KIn3 (Fm-3m) by MACE-MPA-0 (machine-learned potential) => mean atomic volume 30.0 Å^3/atom
trigonal CdHg2Zn3Te6 (P3m1), neutral antisite Cd on the Hg sublattice (site 2 of 2), 36 atoms per supercell by LDA => mean radial shift ⟨Δr⟩ of the defect's first neighbours (negative if inward) -0.011 Å, largest displacement magnitude among host-lattice atoms 0.017 Å